Calculated properties

| crystal | case | theory | remark | result |
|---|---|---|---|---|
| InGaZnO4 quenched into the amorphous state at 3 K ps⁻¹ | O atom (bonded to 2 Ga and 2 Zn; to 1 In, 2 Ga and 1 Zn without the defect; 3.67 Å from the defect) at interstitial H (charge +1; as a hydroxyl; nearest metals In at 2.6 Å, Zn at 2.6 Å, In at 2.6 Å, Ga at 2.7 Å and Zn at 2.9 Å) | HSE06 on r²SCAN geometries | such values missed their lab check; a learned potential made the glass; includes a lasting rearrangement of the glass | ¹⁷O quadrupole coupling C_Q (eQV_zz/h) 3.68 MHz |
| amorphous indium-gallium oxide (2:1 In:Ga) | O atom (bonded to 2 In and 2 Ga; 3.66 Å from the defect) at an O vacancy holding one H (charge +1; as H on metal; the missing O was bonded to 3 In and 1 Ga; nearest metals In at 2.1 Å, Ga at 2.1 Å, In at 2.4 Å, In at 2.6 Å and In at 3.3 Å) | HSE06 on r²SCAN geometries | such values missed their lab check; a learned potential made the glass | ¹⁷O quadrupole coupling C_Q (eQV_zz/h) -2.08 MHz |
| In-Ga-Zn oxide (amorphous, 5:1:3 metal atomic ratio) | O atom (bonded to 3 In and 1 Zn; 3.02 Å from the defect) at an O vacancy (charge +2; the missing O was bonded to 3 In; nearest metals In at 2.1 Å, In at 2.4 Å, In at 2.5 Å, Ga at 3.1 Å and Zn at 3.5 Å) | HSE06 on r²SCAN geometries | such values missed their lab check; a learned potential made the glass | ¹⁷O quadrupole coupling C_Q (eQV_zz/h) 4.02 MHz |
| amorphous indium-zinc oxide (1:2 In:Zn) | O atom (bonded to 2 In and 2 Zn; 3.34 Å from the defect) at an O vacancy (charge 0; the missing O was bonded to 2 In and 2 Zn; nearest metals In at 1.5 Å, Zn at 1.9 Å, In at 2.6 Å, Zn at 3.0 Å and Zn at 3.0 Å) | HSE06 on r²SCAN geometries | such values missed their lab check; a learned potential made the glass | ¹⁷O quadrupole coupling C_Q (eQV_zz/h) 2.41 MHz |
| In-Ga-Zn oxide (amorphous, 10:1:1 metal atomic ratio) | O atom (bonded to 2 In and 1 Ga; 3.21 Å from the defect) at an O vacancy (charge 0; the missing O was bonded to 3 In; nearest metals In at 2.0 Å, In at 2.1 Å, In at 2.3 Å, In at 2.9 Å and Zn at 3.2 Å) | LAK on r²SCAN geometries | such values missed their lab check; a learned potential made the glass; it may ionize in a larger cell; the sign means little, as η is near 1 | ¹⁷O quadrupole coupling C_Q (eQV_zz/h) -4.19 MHz |
| amorphous indium-gallium oxide (1:1 In:Ga) | O atom (bonded to 2 In and 2 Ga; 3.34 Å from the defect) at an O vacancy (charge +2; the missing O was bonded to 1 In and 2 Ga; nearest metals Ga at 2.3 Å, Ga at 2.3 Å, Ga at 2.6 Å, Ga at 2.8 Å and In at 3.1 Å) | HSE06 on r²SCAN geometries | such values missed their lab check; a learned potential made the glass | ¹⁷O quadrupole coupling C_Q (eQV_zz/h) -3.11 MHz |
| amorphous In-Zn oxide (In:Zn = 1:3) | O atom (bonded to 2 In and 2 Zn; to 2 In and 1 Zn without the defect; 3.36 Å from the defect) at an O vacancy (charge 0; the missing O was bonded to 1 In and 3 Zn; nearest metals Zn at 1.7 Å, In at 1.9 Å, Zn at 2.1 Å, Zn at 2.4 Å and Zn at 3.2 Å) | LAK on r²SCAN geometries | such values missed their lab check; a learned potential made the glass; it may ionize in a larger cell; the sign means little, as η is near 1 | ¹⁷O quadrupole coupling C_Q (eQV_zz/h) 3.93 MHz |
| amorphous In-Ga-Zn oxide (In:Ga:Zn = 1:1:4) | O atom (bonded to 2 In and 2 Zn at 1.98 to 2.31 Å), defect-free, quenched sample 3 | r²SCAN with semicore states | such values missed their lab check; a learned potential made the glass | ¹⁷O quadrupole coupling C_Q (eQV_zz/h) 2.27 MHz |
| amorphous Ga2O3 | O atom (bonded to 3 Ga; 3.08 Å from the defect) at an O vacancy (charge 0; the missing O was bonded to 3 Ga; nearest metals Ga at 1.3 Å, Ga at 1.7 Å, Ga at 3.0 Å, Ga at 3.2 Å and Ga at 3.3 Å) | HSE06 on r²SCAN geometries | such values missed their lab check; a learned potential made the glass; includes a lasting rearrangement of the glass | ¹⁷O quadrupole coupling C_Q (eQV_zz/h) 6.70 MHz |
| In-Ga-Zn oxide (amorphous, 4:1:1 metal atomic ratio) | O atom (bonded to 3 In and 1 Ga; 2.99 Å from the defect) at an O vacancy holding one H (charge +1; as H on metal; the missing O was bonded to 3 In and 1 Ga; nearest metals In at 2.2 Å, In at 2.3 Å, Zn at 2.8 Å, In at 2.8 Å and Ga at 3.3 Å) | r2SCAN | such values missed their lab check; a learned potential made the glass | ¹⁷O quadrupole coupling C_Q (eQV_zz/h) -2.12 MHz; asymmetry parameter η of the electric field gradient tensor 0.50 |
| amorphous In-Ga-Zn oxide (In:Ga:Zn = 2:1:3) | O atom (bonded to 2 In and 1 Zn; 3.79 Å from the defect) at an O vacancy holding one H (charge +1; as H on metal; the missing O was bonded to 1 In, 2 Ga and 1 Zn; nearest metals Ga at 1.8 Å, Zn at 2.0 Å, Ga at 2.3 Å, In at 2.6 Å and In at 3.3 Å) | LAK on r²SCAN geometries | such values missed their lab check; a learned potential made the glass | ¹⁷O quadrupole coupling C_Q (eQV_zz/h) -4.26 MHz |
| amorphous In-Ga-Zn oxide (In:Ga:Zn = 1:1:2) | O atom (bonded to 1 In, 1 Ga and 2 Zn; 3.54 Å from the defect) at interstitial H (charge -1; as H on metal; nearest metals Zn at 1.7 Å, In at 1.9 Å, Zn at 3.2 Å, Ga at 3.3 Å and Ga at 3.3 Å) | r2SCAN | such values missed their lab check; a learned potential made the glass; usually not the lowest form at this charge | ¹⁷O quadrupole coupling C_Q (eQV_zz/h) 2.84 MHz; asymmetry parameter η of the electric field gradient tensor 0.79 |